Task: estimate the GGA-PBE result for Na5SrCaP3 (I-4m2).
Answer: conduction-band effective mass 0.16 m_e

Q: What does PET-MAD-S 1.6 (machine-learned potential) give for Ti3Nb2N5 (Immm) (+1% biaxial strain in the (001) plane)?
A: The ΔE vs. the undeformed cell is 2.777 meV/atom and the average in-plane stress (tensile positive) is 4.401 GPa.